Calculated properties

* ZrNiAs (#62): r2SCAN meta-GGA E_f -0.96 eV/atom
* BaAg5Al7 (Imm2): r2SCAN meta-GGA E_f -0.13 eV/atom
* Ag16ZnBe7Ge8S32 (#82): r²SCANh E_f -0.56 eV/atom
* TbFe2GeN (#63): r2SCAN meta-GGA E_f -0.75 eV/atom
* UFeAl2 (#63): r2SCAN meta-GGA E_f -0.28 eV/atom
* Sc3Ir5Si2 (#127): r²SCAN+rVV10 E_f -1.03 eV/atom
* Ba3(PSe4)(PO4) (#2): r2SCAN meta-GGA E_f -2.23 eV/atom
* SrNb2O4 (#59), non-spin-polarized: r2SCAN meta-GGA E_f -2.89 eV/atom
* anti-Ruddlesden–Popper Ca4As2O: r2SCAN meta-GGA E_f -1.96 eV/atom
* Zn2Ni3SbO8 (P4332): r2SCAN meta-GGA E_f -1.44 eV/atom
* KCu3Te2 (#12): r²SCANh E_f -0.47 eV/atom
* Ca3Ir2In2 (#57): r2SCAN meta-GGA E_f -0.51 eV/atom
* Ag(C4H6N2S)(NO3) (#14): r²SCAN+rVV10 E_f -0.17 eV/atom
* CuHg2InS4 (#82): r²SCAN+rVV10 E_f -0.42 eV/atom
* MoTeS (#160): r²SCAN+rVV10 E_f -0.59 eV/atom
* FeCrO3 (#148): r²SCAN+U E_f -2.03 eV/atom
* SiO2 (Fd-3m): r2SCAN meta-GGA E_f -3.00 eV/atom [experimental value: formation enthalpy = -906 kJ/mol (β cristobalite, 298 K)]
* MgZn3Te4 (#115): r²SCAN+rVV10 E_f -0.65 eV/atom
* ZnTaO3 (#2): HSE06 hybrid DFT E_f -2.17 eV/atom
* Ti15NbN8 (#44): r2SCAN meta-GGA E_f -1.43 eV/atom
* NiPd2Te2 (#194): r²SCAN+rVV10 E_f -0.02 eV/atom
* BiTaO4 (Pnna): HSE06+D3 E_f -2.27 eV/atom
* Sc3GaO6 (#206): DFT (PBEsol) E_f -3.18 eV/atom
* Hg8Cd7RuTe8Se8 (#1): r²SCAN+rVV10 E_f -0.31 eV/atom
* DyCuSi (#194): r2SCAN meta-GGA E_f -0.74 eV/atom
* Pt15CdSi24 (P3m1): r2SCAN meta-GGA E_f -0.45 eV/atom
* Cu7AuIn8S16 (#82), non-spin-polarized: r²SCANh E_f -0.65 eV/atom
* 1:2 ordered perovskite barium magnesium niobium oxide: r2SCAN meta-GGA E_f -3.21 eV/atom
* Zn2TaN3 (#157): HSE06 hybrid DFT E_f -0.49 eV/atom
* rock salt scandium monosulphide (#225): r2SCAN meta-GGA E_f -2.11 eV/atom [experimental value: formation enthalpy = -413 kJ/mol, or -2.14 eV/atom (NaCl type, 298 K)]
* Ga2SiS (#122): rev-vdW-DF2 E_f -0.28 eV/atom
* InAlBi2 (#122): r²SCAN+rVV10 E_f -0.01 eV/atom